* RhCo₄ (space group R3̄m), (101̄1) slab, 8.8 Å thick film: PBEsol density of states within about 0.2 eV of the Fermi energy 1.226 states/eV per atom, spin polarisation in the vicinity of the Fermi level -49.59 %, largest local magnetic moment (spin contribution) 1.915 Bohr magnetons
* Sr2AlGeBi (space group P21/m): N12 computed Eg 0.00 eV
* Cd₂Zn₃S₂Se₃ (space group Imm2), (100) slab, 4.0 Å thick film: r2SCAN ionisation energy 5.87 eV
* Hf₄Zr₃C₂N₅ (space group I4mm), O substituting for C (next to 6 Hf), with 10% oxygen: r2SCAN+D3(BJ)-ATM density of states within about 0.4 eV of the Fermi energy 0.273 states/eV per atom
* cotunnite plumbous chloride (space group Pnma), (100) slab, 7.7 Å thick film: HSE06 specific surface energy 0.10 J m⁻²
* MgSc₆SnN₈ (space group P4̄2m), neutral N monovacancy (next to 3 Sc and 1 Sn), 32-atom simulation cell: PBEsol computed widest DOS gap near the Fermi level EF 1.347 eV, computed electronic gap between occupied and empty levels 0.000 eV
* ScMo₂In₄ (space group I4/mmm): PBEsol second-order elastic constant C33 232.7 GPa, second-order elastic constant C44 51.24 GPa, ω_max(Γ) of the simulation cell 220.8 1/cm, νH 0.325
* PdAu₃Al (space group C2/m): BEEF-vdW density of states within about 0.2 eV of the Fermi energy 0.288 states/eV per atom
* Rb2HOCl (space group P21/m), (010) surface, 8.8 Å film: sX-LDA electron affinity (EA) 1.64 eV
* SrRhF₆ (space group R3̄m), (112̄0) slab, 10.8 Å thick film: PBEsol specific surface energy 0.16 J m⁻²
* Ta₄CN₃ (space group P6̄m2), O substituting for N (site 1 of 2), substituted fraction x = 1/12: r2SCAN cell length a 2.960 Å, unit cell dimension c 11.53 Å, average distance from the dopant site to its 6 nearest neighbors 2.271 Å, relative variation of the volume per atom 0.120 %
* CoVO4 (space group Cmcm), (110) surface, 13.5 Å film: HISS computed Eg 3.36 eV
* Cd₄HgS₃Te₂ (space group Cm), (010) slab, 6.5 Å thick film: HSE06 ionisation energy 5.99 eV
* Hf₃Ge₂ (space group P4/mbm), Sb substituting for Hf (4-fold site), substituted fraction x = 1/18: SCAN+rVV10 density of states within about 0.4 eV of the Fermi energy 0.550 states/eV per atom
* ZrIn₂ (space group I4₁/amd): HSE06 computed Eg 0.00 eV
* LaPt (space group Cmcm), (100) slab, 7.9 Å thick film: PBEsol work function φ 3.05 eV
* TiSn₃S₈ (space group P2/m): HSE06+D3 average layer spacing d_avg 6.028 Å
* SnGeO2 (space group P4/nmm), neutral Ge interstitial, 32-atom cell: r2SCAN+rVV10 largest atomic shift in the host crystal 0.715 Å
* Cu (space group Fm-3m), Cr substituting for Cu, 1 in 27: PBEsol+SOC density of states within about 0.4 eV of the Fermi energy 0.326 states/eV per atom, total magnetic moment per cell 3.841 Bohr magnetons, largest local magnetic moment (spin contribution) 3.160 Bohr magnetons, magnitude of the largest atomic orbital magnetic moment 0.015 Bohr magnetons
* HfNb₂MoC₄ (space group C2/m), (010) slab, 4.7 Å thick film: HSE06 density of states within about 0.2 eV of the Fermi energy 0.369 states/eV per atom
* Rb₂LiSb (space group Cmcm): r2SCAN optical transition energy (median) 3.132 eV
* B2 cobalt monoaluminide, Pt substituting for Co, substituted fraction x = 1/16: HSE06 density of states within about 0.4 eV of the Fermi energy 0.334 states/eV per atom
* TaSiC₂ (space group P4̄m2): r2SCAN cell length a 3.231 Å, unit cell dimension c 9.363 Å
* ScBiO3 (space group Pnma), (100) surface, 8.8 Å film: SOGGA (remark: doubtful: it includes the strain energy of another functional's geometry) specific surface energy 0.95 J m⁻²
* TaVMo6 (space group P4/mmm), neutral V-on-Mo antisite (site 1 of 3), 32-atom cell, from the pure elements: HSE06 (remark: doubtful: it includes the strain energy of another functional's geometry) defect formation energy -0.14 eV
* In₃NSb₂ (space group I4̄m2), neutral In monovacancy (next to 4 Sb), 30-atom simulation cell: LDA density of states within about 0.4 eV of the Fermi energy 0.317 states/eV per atom
* Ca2Al2O5 (space group Ima2), Cu substituting for Ca, 1 in 8: DD-RSH-CAM computed widest DOS gap near the Fermi level EF 7.084 eV, computed electronic gap between occupied and empty levels 7.084 eV, total magnetic moment per cell 1 Bohr magnetons, largest local magnetic moment (spin contribution) 0.902 Bohr magnetons
* KAgF₃ (potassium silver trifluoride) (space group Pnma), (100) slab, 9.2 Å thick film: r2SCAN+rVV10 specific surface energy 0.40 J m⁻²
* Zn₃Ga₃Al (space group R3̄), neutral interstitial He, 28-atom simulation cell: HSE12 density of states within about 0.4 eV of the Fermi energy 0.228 states/eV per atom
* Cu₃Nb₂O₈ (space group P1̄), Lu substituting for Nb, substituted fraction x = 1/4: PBEsol (remark: not the ground state; doubtful: two programs disagree under PBEsol) density of states within about 0.4 eV of the Fermi energy 0.324 states/eV per atom, spin polarisation in the vicinity of the Fermi level -11.00 %, total magnetic moment per cell 1.991 Bohr magnetons
* TiS₂ (titanium disulphide), Ta substituting for Ti in a sheet, with 6.25% tantalum: LDA density of states within about 0.4 eV of the Fermi energy 0.282 states/eV per atom
* V₁₃Pd₃ (space group Amm2), neutral vanadium monovacancy (site 2 of 7), 32-atom simulation cell: r2SCAN+SOC density of states within about 0.4 eV of the Fermi energy 1.015 states/eV per atom